According to HISS, PtAu2 (space group I4/mmm) has a density of states within about 0.4 eV of the Fermi level of 0.304 states/eV per atom.
According to r²SCAN, CaHfZrIr2 (space group I-4m2) has a density of states within about 0.4 eV of the Fermi level of 0.612 states/eV per atom and an energy of mixing from CaHf2Ir2 and CaZr2Ir2 in the I4/mmm structure of 2.215 meV/atom.
At the PBEsol level, LaNiRhSn2 (space group P4/nmm) shows a density of states within about 0.4 eV of the Fermi level of 0.560 states/eV per atom.
At the optB88-vdW level, AuBi2Sb (space group R-3m) shows a density of states within about 0.4 eV of the Fermi level of 0.460 states/eV per atom.
According to r²SCAN, ZrWGe (space group Pnma) has a density of states within about 0.4 eV of the Fermi level of 0.389 states/eV per atom.
At the AM05 level, Pd-site Ni (site 2 of 3) in Zr3Pd4 (space group R-3) (1/16 substitution) shows a density of states within about 0.4 eV of the Fermi level of 0.821 states/eV per atom.
At the LDA level, Ge-site Si in Sc3ZnAl3Ge2 (space group P31m) (1/6 substitution) shows a density of states within about 0.4 eV of the Fermi level of 0.484 states/eV per atom.
According to BEEF-vdW, a neutral O interstitial in Zr2Ta3WC6 (space group P-3m1) (36-atom cell) has a density of states within about 0.4 eV of the Fermi level of 0.311 states/eV per atom.
According to r²SCAN, Si-site Sb in D88 V5Si3 (1/12 substitution) (remark: doubtful) has a density of states within about 0.4 eV of the Fermi level of 0.698 states/eV per atom, a spin polarisation near the Fermi level of -1.54 %, a net spin moment of the cell of 0.321 μB and a largest spin moment on one atom of 0.997 μB.
At the HSE06 level, Pd13Cu3 (space group Amm2) shows a density of states within about 0.4 eV of the Fermi level of 0.926 states/eV per atom.
At the r²SCAN level, a neutral Al monovacancy (site 2 of 3) in GaAl3PSb3 (space group R3m) (32-atom simulation cell) shows a density of states within about 0.4 eV of the Fermi level of 0.238 states/eV per atom.
At the optB88-vdW level, Ti2NbRu6Al3 (space group C2/m) shows a density of states within about 0.4 eV of the Fermi level of 0.687 states/eV per atom.
At the PBEsol level, a neutral W antisite on the Co site (next to 8 Co, 2 Nb, 1 Ta and 1 W) in TaNbWCo9 (space group Amm2) (24-atom simulation cell) shows a density of states within about 0.4 eV of the Fermi level of 0.917 states/eV per atom.
At the HSE06 level, Ta substituting for Nb (site 1 of 2) in TiNb3Mo4 (space group Pmmm) (1 in 12) shows a density of states within about 0.4 eV of the Fermi level of 0.793 states/eV per atom.
At the r²SCAN level, TiCuAl3 (space group P3m1) shows a density of states within about 0.4 eV of the Fermi level of 0.546 states/eV per atom.
At the r²SCAN level, Ir3CoSi2 (space group Pmc21) shows a density of states within about 0.4 eV of the Fermi level of 0.510 states/eV per atom, a spin polarisation near the Fermi level of -3.25 % and a largest spin moment on one atom of 1.532 μB.
According to HSE06, Hf3Zr3Ti2N8 (space group Cm) has a density of states within about 0.4 eV of the Fermi level of 0.301 states/eV per atom.
At the r2SCAN+SOC level, Mg-site Cd in half-Heusler MgNiSb (6.25% Cd substitution) shows a density of states within about 0.4 eV of the Fermi level of 0.474 states/eV per atom.
According to HISS, Si-site Ge in CrB-type YSi (space group Cmcm) (1/16 substitution) has a density of states within about 0.4 eV of the Fermi level of 0.396 states/eV per atom.
According to HISS, Pd4S (space group P-421c) has a density of states within about 0.4 eV of the Fermi level of 0.339 states/eV per atom.
At the BEEF-vdW level, Cl substituting for S in Y6PtTe3S2 (space group C2/m) (1 in 8) shows a density of states within about 0.4 eV of the Fermi level of 0.471 states/eV per atom.
At the PBEsol level, Ga substituting for Al (site 4 of 4) in TiAg2Al9 (space group P4/mmm) (5.56% Ga) shows a density of states within about 0.4 eV of the Fermi level of 0.404 states/eV per atom.
At the r2SCAN-L level, C-site Cl in Zr2C (space group C2/m) (1/12 substitution) shows a density of states within about 0.4 eV of the Fermi level of 0.636 states/eV per atom.
According to BEEF-vdW, CaCrNiAs2 (space group I-4m2) has a density of states within about 0.4 eV of the Fermi level of 0.542 states/eV per atom, a spin polarisation near the Fermi level of 40.01 % and a largest spin moment on one atom of 2.272 μB.